Simulation summary

When P2 Sr1 Tl2 (P63/mmc, No. 194) is calculated with GGA-PBEsol, the Hill-averaged shear modulus G_H is 28.91 GPa, the VRH-averaged elastic modulus E is 72.15 GPa, the elastic stiffness constant C11 is 89.76 GPa, the elastic stiffness constant C12 is 25.54 GPa, the elastic stiffness constant C13 is 27.98 GPa and the elastic stiffness constant C33 is 86.26 GPa.